When F⁺ fragment ion production via e⁻ + XeF₄ → XeF₃ + F⁺ + 2e⁻ in the gas phase is calculated with PBE0-D3(BJ)//ωB97X-D3(BJ) (remark: not checked against measurements), the thermochemical threshold at 0 K is 19.59 eV.